{"formula": "RbUO3", "sg": "Pm-3m", "case": "K substituting for Rb, 1 in 8", "xc": "Hartree-Fock", "theoretical gap between filled and empty levels [eV]": 13.78}
{"formula": "SrMnTeO6", "sg": "P312", "case": "neutral Mn interstitial, 27-atom cell", "xc": "TASK", "theoretical gap between filled and empty levels [eV]": 0.000}
{"formula": "In5GaNAs5", "sg": "P1", "case": "Sn atom occupying an In lattice site (SnIn) (site 5 of 5), on 1 of 10 sublattice sites", "xc": "HSE06", "theoretical gap between filled and empty levels [eV]": 0.000}
{"formula": "TiSnPt2S8", "sg": "P2/m", "xc": "HSE06", "theoretical gap between filled and empty levels [eV]": 0.043}
{"formula": "Mg8Si8SeO23", "sg": "Pm", "xc": "HSE06", "theoretical gap between filled and empty levels [eV]": 5.463}
{"formula": "Ba19LaAu8Bi4", "sg": "C2/m", "xc": "HSE06", "theoretical gap between filled and empty levels [eV]": 0.000}
{"formula": "Fr3LuF6", "sg": "I4/m", "case": "neutral vacant F site (VF) (6-fold site), 30-atom supercell", "xc": "r2SCAN", "theoretical gap between filled and empty levels [eV]": 0.000}
{"formula": "CdHg3Zn2S6", "sg": "P3m1", "case": "neutral vacant S site (VS) (site 6 of 6), 36-atom supercell", "xc": "PBEsol", "theoretical gap between filled and empty levels [eV]": 0.000}